First-principles data

compound; symmetry; system; theory; result
GeSi2; I41/amd; -2% uniaxial strain along [100]; GFN1-xTB (tight binding); "energy relative to the unstrained structure 3.289 meV/atom; σ (uniaxial, tension positive) -2.327 GPa"
Hf₂TiSnS₄Se₄; C2/m; -; vdW-DF-cx; DOS within ~0.4 eV of EF 0.186 states/eV per atom